HSE12 run on Na4BaAs2 (R-3m), +1% biaxial strain in the (10-10) plane finished: calculated minimum direct band gap = 1.360 eV
HSE06 hybrid DFT run on C8 Si3 Ti1 W4 (P3m1) (remark: doubtful: it includes the strain energy of another functional's geometry) finished: enthalpy of formation = 0.33 eV/atom
r2SCAN meta-GGA run on Bi1 Ga1 Ni2 O6 (R3), (11-20) in-plane biaxial strain of -1.2% finished: cell volume per atom = 10.5 Å³ per atom
r2SCAN+D3(BJ) run on C14H16As2S6 (P-1), P = 4 GPa finished: cell volume per atom = 9.9 Å³ per atom